First-principles data

Formula	Symmetry	Case	Functional	Substitution energy [eV]
Pb7S6Te	R-3m	Se substituting for Te, 1 in 4	r²SCAN+SOC	-0.38